Computed values

Task: estimate the DFT-LDA result for Zn2Hg2SSe2Te (Pmm2).
Answer: formation energy -0.4 eV per atom

Task: estimate the GGA-PBEsol result for Li3SbSe2Te2 (Cmm2).
Answer: hole mass (harmonic mean over directions) 0.805 m_e, shear modulus (Hill average) 3.71 GPa, Young's modulus (Hill average) 9.36 GPa, Poisson's ratio (Hill average) 0.261 and longitudinal speed of sound in a polycrystal 1.825 km/s